{"compound": "gaseous InMe3(NH3)", "system": "name: amminetrimethylindium", "method": "ωB97M-V//ωB97X-D3(BJ)", "remark": "not checked against measurements; the ion is at best metastable; a dipole-bound anion wouldn't show in this basis", "EA_ad (anion is a loosely bound fragment complex) [eV]": -0.23}
{"compound": "CuAu-I ordered InGaAs2", "space_group": "P-4m2, No. 115", "system": "interstitial hafnium (Hf_i) diffusion, an ordered alloy, path: the lowest for long-range travel within one plane, charge +2", "method": "HSE06", "remark": "a rival form or path lies close; not checked against measurements", "ΔP_min, lowest principal value of the transition-state elastic dipole tensor less the orientational average of the ground-state one (P > 0 for expansion) [eV]": -6.7, "middle principal value of the elastic dipole difference between the transition state and the orientational average of the ground state, positive for expansion [eV]": -2.9, "maximum eigenvalue of the elastic dipole difference P_saddle − ⟨Pgs⟩, with ⟨ ⟩ the average over orientations (positive = expansive) [eV]": 0.0}
{"compound": "the gas-phase dissociative ionization e⁻ + Te(SiMe3)F → Te(SiMe3)⁺ + F + 2 e⁻", "method": "ωB97M-V//ωB97X-D3(BJ)", "remark": "not checked against measurements", "0 K thermochemical threshold energy [eV]": 11.33}
{"compound": "Si–C bond scission in Si(CH3)3-CH3, a molecular model of low-k organosilicate glass, via acidic hydrolysis with H3O⁺ in water", "system": "3 further explicit waters, etchant at 1 mol/L, dissociative path", "method": "ωB97M-V/SMD//B3LYP-D4", "remark": "this method missed its lab check; probably too high, as the hydronium must stay beside the bond", "gas-phase electronic contribution to ΔG‡ at 25 °C [kJ/mol]": 85.1, "continuum solvation component of the Gibbs free energy barrier at 25 °C [kJ/mol]": 21.4, "zero-point energy contribution to the Gibbs free energy of activation at 25 °C [kJ/mol]": -1.6, "thermal enthalpy term ΔH‡_therm of the Gibbs energy of activation at 25 °C [kJ/mol]": -0.1, "−TΔ‡S (25 °C) [kJ/mol]": 51.0}